First-principles data

A freestanding sheet of SnS$_2$ (tin sulfide) (+3% in-plane biaxial strain) was studied in SCAN, where its electron affinity χ equals 5.34 eV. A freestanding sheet of ScGeBiTe$_4$ (+1% in-plane biaxial strain) was studied in HSE06 (remark: doubtful), where its electron affinity χ equals 5.02 eV. Within SCAN, a freestanding sheet of SnGeS$_3$ (+2% in-plane biaxial strain) is found to have an electron affinity χ of 3.78 eV. Within r2SCAN+rVV10, a freestanding sheet of CdSn$_5$O$_6$ (cadmium tin oxide) (remark: doubtful) is found to have an electron affinity χ of 3.30 eV.